{"formula": "Hg3S2Te", "sg": "Cm, No. 8", "xc": "Stillinger-Weber (force field)", "relative energy E_rel (reference: Imm2 ordering) [meV/atom]": 0.000}
{"formula": "Cu2SiSe3", "sg": "Cc", "xc": "PET-OMAD-S (machine-learned potential)", "relative energy E_rel (reference: Imm2 ordering) [meV/atom]": -2.313}
{"formula": "In2Sc2YN5", "sg": "C2/c, No. 15", "xc": "LAK", "remark": "doubtful: it includes the strain energy of another functional's geometry", "relative energy E_rel (reference: Imm2 ordering) [meV/atom]": -2.045}
{"formula": "Cu2NaKS2", "sg": "Cm, No. 8", "case": "Cm order with 64% unlike pairs", "xc": "DFT-HSE06", "remark": "doubtful: it includes the strain energy of another functional's geometry", "relative energy E_rel (reference: Imm2 ordering) [meV/atom]": 0.045}
{"formula": "RbKMg2BiSb", "sg": "Amm2", "xc": "PBEsol+D3(BJ)", "remark": "doubtful: it includes the strain energy of another functional's geometry", "relative energy E_rel (reference: Imm2 ordering) [meV/atom]": -0.333}
{"formula": "CsBH2F2", "sg": "P-4m2, No. 115", "case": "Pmm2 order with 0% unlike pairs", "xc": "DFT-HSE06", "relative energy E_rel (reference: Imm2 ordering) [meV/atom]": -72.55}
{"formula": "copper germanium sulfide", "sg": "Cm, No. 8", "case": "Cm order", "xc": "MS0", "remark": "doubtful: it includes the strain energy of another functional's geometry", "relative energy E_rel (reference: Imm2 ordering) [meV/atom]": 90.08}
{"formula": "Ba5Sr3Ca2Zn2", "sg": "I4mm", "case": "I4mm order with 29% unlike pairs", "xc": "r²SCAN+SOC", "remark": "doubtful: it includes the strain energy of another functional's geometry", "relative energy E_rel (reference: Imm2 ordering) [meV/atom]": 8.946}